DFT results

At the rev-vdW-DF2 level, an antiparallel bilayer of SnSe2 midway between AbC AcB and AbC BaC stacking (at +2% biaxial strain, sites lettered from the bottom, anions in capitals) (remark: not checked against measurements; sensitive to the choice of valence shells) shows an energy difference relative to the AbC AcB stacking configuration of 31.48 meV per unit cell and an interlayer distance between facing atomic planes of 2.975 Å.

According to rev-vdW-DF2, the ZrSe2/ZrSe2 bilayer in AbC CbA registry with the top layer rotated in plane by 180° (sites lettered from the bottom, anions in capitals) (remark: not checked against measurements; sensitive to the choice of valence shells) has an energy difference relative to the AbC AcB stacking configuration of 68.88 meV per unit cell and an interlayer distance between facing atomic planes of 3.564 Å.

According to r²SCAN+rVV10, an AbC BaC-stacked antiparallel heterobilayer of PtSe2 on ZrS2 (sites lettered from the bottom, anions in capitals, strained to a common lattice) (remark: not checked against measurements) has an energy difference relative to the AbC AcB stacking configuration of 15.74 meV per unit cell, an interlayer distance between facing atomic planes of 3.129 Å, an electrostatic potential offset between vacuum plateaus (top minus bottom) of -79.7 mV, an interlayer C-mode frequency (rigid-layer approximation) of 13.3 cm^-1, an out-of-plane rigid-layer mode frequency of 30.2 cm^-1 and a net electron gain of the top layer from the bottom layer of 1.74 ×10¹² cm⁻².

According to HSE06-D3(BJ) on r²SCAN+rVV10 geometries, an AbC BaC-stacked antiparallel heterobilayer of PtSe2 on HfSe2 (sites lettered from the bottom, anions in capitals, strained to a common lattice) (remark: not checked against measurements; sensitive to the layer spacing, which this method didn't relax) has an energy difference relative to the AbC AcB stacking configuration of 18.62 meV per unit cell.

According to rev-vdW-DF2 in Quantum ESPRESSO on VASP's geometries, antiparallel (AP) bilayer HfS2 at 50% of the sliding displacement from AbC/AcB to AbC/BaC (at +2% biaxial strain, sites lettered from the bottom, anions in capitals) (remark: not checked against measurements; sensitive to the choice of valence shells) has an energy difference relative to the AbC AcB stacking configuration of 11.93 meV per unit cell.

At the r²SCAN+rVV10 level, the PtSe2/PtSe2 bilayer in AbC CbA registry with the top layer rotated in plane by 180° (sites lettered from the bottom, anions in capitals) (remark: not checked against measurements) shows an energy difference relative to the AbC AcB stacking configuration of 109.26 meV per unit cell and an interlayer distance between facing atomic planes of 3.860 Å.

At the rev-vdW-DF2 level, an antiparallel bilayer of HfSe2 on ZrSe2 in AbC CbA stacking (sites lettered from the bottom, anions in capitals, strained to a common lattice) (remark: not checked against measurements; sensitive to the choice of valence shells) shows an energy difference relative to the AbC AcB stacking configuration of 69.85 meV per unit cell and an interlayer distance between facing atomic planes of 3.595 Å.

At the rev-vdW-DF2 level, an antiparallel bilayer of PtSe2 on SnS2 midway between AbC AcB and AbC BaC stacking (sites lettered from the bottom, anions in capitals, strained to a common lattice) (remark: not checked against measurements; sensitive to the choice of valence shells) shows an energy difference relative to the AbC AcB stacking configuration of 24.26 meV per unit cell and an interlayer distance between facing atomic planes of 3.065 Å.

According to rev-vdW-DF2, the SnS2/SnS2 bilayer in AbC CbA registry with the top layer rotated in plane by 180° (sites lettered from the bottom, anions in capitals) (remark: not checked against measurements; sensitive to the choice of valence shells) has an energy difference relative to the AbC AcB stacking configuration of 82.33 meV per unit cell and an interlayer distance between facing atomic planes of 3.705 Å.

According to r²SCAN+rVV10, an antiparallel bilayer of SnS2 on ZrS2 in AbC CbA stacking (sites lettered from the bottom, anions in capitals, strained to a common lattice) (remark: not checked against measurements) has an energy difference relative to the AbC AcB stacking configuration of 73.43 meV per unit cell, an interlayer distance between facing atomic planes of 3.645 Å and an electrostatic potential offset between vacuum plateaus (top minus bottom) of 85.2 mV.

At the optB86b-vdW level, an antiparallel bilayer of PtS2 on HfS2 in AbC CbA stacking (sites lettered from the bottom, anions in capitals, strained to a common lattice) (remark: not checked against measurements; sensitive to the choice of valence shells) shows an energy difference relative to the AbC AcB stacking configuration of 77.73 meV per unit cell and an interlayer distance between facing atomic planes of 3.536 Å.

At the LDA level, an antiparallel bilayer of HfSe2 in AbC CbA stacking (at +4% biaxial strain, sites lettered from the bottom, anions in capitals) (remark: not checked against measurements) shows an energy difference relative to the AbC AcB stacking configuration of 55.83 meV per unit cell and an interlayer distance between facing atomic planes of 3.534 Å.

At the r²SCAN+rVV10 level, an antiparallel bilayer of PtSe2 on HfS2 in AbC CbA stacking (sites lettered from the bottom, anions in capitals, strained to a common lattice) (remark: not checked against measurements) shows an energy difference relative to the AbC AcB stacking configuration of 75.23 meV per unit cell, an interlayer distance between facing atomic planes of 3.693 Å and an electrostatic potential offset between vacuum plateaus (top minus bottom) of 113.6 mV.

According to r²SCAN+rVV10, an antiparallel bilayer of SnSe2 on ZrSe2 with its upper layer shifted 7/12 of the cell's long diagonal from AbC CbA stacking (sites lettered from the bottom, anions in capitals, strained to a common lattice, AbC AcB is at 1/3) (remark: not checked against measurements) has an energy difference relative to the AbC AcB stacking configuration of 18.25 meV per unit cell, an interlayer distance between facing atomic planes of 3.237 Å and an electrostatic potential offset between vacuum plateaus (top minus bottom) of -16.8 mV.

According to HSE06-D3(BJ) on r²SCAN+rVV10 geometries, an antiparallel bilayer of PtS2 in AbC CbA stacking (sites lettered from the bottom, anions in capitals) (remark: not checked against measurements; sensitive to the layer spacing, which this method didn't relax) has an energy difference relative to the AbC AcB stacking configuration of 168.92 meV per unit cell.